MoCdInF6 in P312 was studied in r2SCAN+rVV10 (remark: doubtful: it relaxed to a cell whose proportions differ from the given one's by over 8%), where its formation energy equals -2.3 eV/atom. CoNiCuAl₂ in P3m1, no. 156 was studied in r2SCAN-L, where its density of states within about 0.2 eV of the Fermi level equals 0.572 states/eV per atom.